DFT results

At the r2SCAN meta-GGA level, Pt on Al's site in α-Al2O3 [R-3c] (net spin 1 μB at charge 0 and 2 μB at charge -1) (remark: this method missed its lab check) shows a transition level above valence band (0/-1) of 4.02 eV and a transition level below conduction band (0/-1) of 3.13 eV. According to optB88-vdW//rev-vdW-DF2, the elementary step SiH2I2* → SiH2I* + I* on the Si termination of tetragonal MoSi2(112) at 8.1 nm⁻² Cl precoverage (simulation cell of 1.24 nm² in the surface plane) (remark: the same calculation in rev-vdW-DF2 missed its lab check on clean surfaces' barriers; the surface itself rearranges; the layer has a lower arrangement that the search missed; the layer rearranges into a higher form than its reference, and a lower one may exist; may include a further rebuilding of the surface; the barrier may be too low, as DFT didn't follow the whole path) has an activation barrier from the adsorbed reactant of 2.29 eV. According to DFT (PBEsol), the band of the O-H stretch of OH bonded to Ga (one mode per cell) at the reacting site before the step O-H* + O-SiH3* → (O)2SiH2* + H2 (earlier: SiH3(NiPr2) binds at O-H and loses NiPr2 as HNiPr2) on amorphous InGaZnO4 with 6.9 OH per nm² (1.2 nm² cell) (remark: one small patch, and a learned potential made the glass) has a mean length of the stretching bonds of 0.972 Å. At the HSE06 ΔSCF on r2SCAN+rVV10 geometries level, a surface Ga atom (bonded to 3 O, and to 2 F of the adsorbate; 0.1 Å above the adsorbate-free surface's top heavy atom) beside reacted MoF6 (split into F4Mo (on Ga and O) and 2 × F (on Ga)) on bare β-Ga2O3(010) (coverage 0.73 per nm²) (remark: its lab check passed, but had no case like this; the surface is metastable, as it has a lower form; other products may be lower) shows a core-level Ga 2p3/2 binding-energy shift (relative to the substrate's own line) of 1.04 eV. According to LAK with a full core hole on r2SCAN geometries, an O atom (of a hydroxyl; neighbours In at 2.23 Å (which has 6 O), In at 2.26 Å (5 O), In at 2.28 Å (5 O); H at 0.984 Å; 0.98 Å from the defect) at interstitial H (charge +1; as a hydroxyl; nearest metals In at 2.4 Å, In at 2.6 Å, Zn at 2.8 Å, In at 2.8 Å and In at 2.8 Å) in amorphous In-Zn oxide (In:Zn = 5:1) (1 eV broadening, energy scale calibrated to ZnO's measured peak) (remark: not checked against measurements; a learned potential made the glass) has a peak cross-section of the O K-edge absorption (1st of 2 peaks) of 1.44 Mb and a peak cross-section of the O K-edge absorption (2nd of 2 peaks) of 0.84 Mb. According to RPBE//r2SCAN+rVV10, the etch step SF6(g) → 2 F (each on 2 Sr) + SF4 (on 1 Sr), where the SF4 is held only through its F, with no bond from its S to the surface (SF6 breaking its S-F bond) on bare tetragonal SrTiO3(001), SrO-ended (1.21 nm² cell) (remark: not checked against measurements; a spin crossing wasn't calculated) has an activation barrier (from the adsorbed state) of 0.06 eV, a transition-state energy (relative to the separated reactants) of 0.19 eV, a reverse barrier of 1.29 eV and an overall barrier (largest rise from any state to a later one) of 0.19 eV. At the HSE06-D3(BJ)//r2SCAN+rVV10 level, the etch step *Hf + *OH + HF(g) → *Hf-F + H2O(g) (HF turning OH into H2O; once the site has reacted with 1 HF) on a-HfO2 surface, no adsorbates (lateral cell area of 1.19 nm²) (remark: not checked against measurements; a higher saddle may lie on the way; one patch of a glass that a learned potential made) shows an overall barrier (largest rise from any state to a later one, desorption included) of 0.51 eV. At the HSE06 hybrid DFT level, Sn_W–H_ad defect pair in a free-standing trigonal-prismatic (2H) WS2 monolayer (remark: the same atoms are lower as another defect; the spin is unsure; such sites, shapes and spins missed their lab check) shows a net spin moment (charge +1) of 2 μB. At the DFT (PBEsol) level, a free-standing 4 nm thick (111) film of Co [Fm-3m] (20 atomic layers) (remark: a lower magnetic state may have been missed) shows a density of states at the Fermi level of 1.12 states/(eV atom). According to RPBE, Ni(111) under 3% biaxial tensile strain has a d-band centre of top-layer Ni relative to the Fermi level of -1.34 eV. At the r2SCAN meta-GGA level, HfN [Fm-3m] (in tension along [111], other stresses relaxed) (remark: past the first instability in r2SCAN) shows a strain energy (at 35% tensile strain) of 1229.3 meV/atom, a strain energy (at 37.5% tensile strain) of 1388.3 meV/atom, a strain energy (at 40% tensile strain) of 1551.9 meV/atom, a strain energy (at 42.5% tensile strain) of 1717.8 meV/atom, a strain energy (at 45% tensile strain) of 1884.3 meV/atom and a strain energy (at 47.5% tensile strain) of 2049.4 meV/atom. According to HSE06 + one-dimensional multiphonon theory, V_N-Hf_Si in β-Si3N4 (at the N site with 3 Si neighbors (average distance 1.73 Å), spin moment 0 μB in the +1 charge state and 1 μB in the 0 charge state) (remark: other routes probably dominate; such values missed their lab check badly, and real capture can be far faster) has a direct multiphonon capture cross-section at 300 K (hole capture at charge 0) of 3e-21 cm², a direct multiphonon capture cross-section at 150 K (hole capture at charge 0) of 1.6e-21 cm², a direct multiphonon capture cross-section at 450 K (hole capture at charge 0) of 7.3e-21 cm², a direct multiphonon capture coefficient at 300 K (hole capture at charge 0) of 3.4e-14 cm³/s and an activation energy of the capture cross-section near 300 K (hole capture at charge 0) of 0.04 eV.